{"compound": "Fe1 Sb2 Se4", "space_group": "R3̄m", "method": "r²SCAN+rVV10", "interlayer slip barrier per unit area [meV/Å^2]": 1.79, "sliding barrier ΔE_slide (larger value if there are two inequivalent gaps) [meV/Å^2]": 1.79}
{"compound": "Ca4S3", "space_group": "R-3m", "method": "r²SCAN+rVV10", "interlayer slip barrier per unit area [meV/Å^2]": 5.47, "sliding barrier ΔE_slide (larger value if there are two inequivalent gaps) [meV/Å^2]": 5.47}
{"compound": "TiTe3", "space_group": "P21/m", "method": "r²SCAN+rVV10", "interlayer slip barrier per unit area [meV/Å^2]": 2.19, "sliding barrier ΔE_slide (larger value if there are two inequivalent gaps) [meV/Å^2]": 2.19}
{"compound": "Cr1 P1 Se3", "space_group": "C2/m", "method": "r²SCAN+rVV10", "interlayer slip barrier per unit area [meV/Å^2]": 2.87, "sliding barrier ΔE_slide (larger value if there are two inequivalent gaps) [meV/Å^2]": 2.87}
{"compound": "Al2S3", "space_group": "P-3m1", "method": "r²SCAN+rVV10", "interlayer slip barrier per unit area [meV/Å^2]": 1.53}
{"compound": "zinc perrhenate", "space_group": "P3̄m1", "method": "rev-vdW-DF2", "interlayer slip barrier per unit area [meV/Å^2]": 12.94, "sliding barrier ΔE_slide (larger value if there are two inequivalent gaps) [meV/Å^2]": 12.94}
{"compound": "zirconium trisulphide", "space_group": "P2₁/m", "method": "r²SCAN+D4", "interlayer slip barrier per unit area [meV/Å^2]": 2.62}
{"compound": "Y3C", "space_group": "Immm", "method": "rev-vdW-DF2", "interlayer slip barrier per unit area [meV/Å^2]": 13.82, "sliding barrier ΔE_slide (larger value if there are two inequivalent gaps) [meV/Å^2]": 13.82}